Calculated properties

Crystal & System & Method & Remark & ΔE$_{rxn}$ of O vacancy filling (½N$_{2}$ reference, charge 0 → -1, E$_{F}$ = E$_{C}$, negative when favored) [eV] & ΔE$_{rxn}$ of O vacancy filling (½N$_{2}$ reference, charge +2 → -1, E$_{F}$ = E$_{C}$, negative when favored) [eV] \\
\hline
substitutional N at the O site in amorphous InGaZnO$_{4}$ & O site with bonds of 1.97 Å to Zn, 2.01 Å to Ga, and 2.11 and 2.54 Å to In before substitution & DD-PBE0 & a learned potential made the glass; not checked against measurements, and a related check on crystals missed; one site in one model & 0.25 & -0.98 \\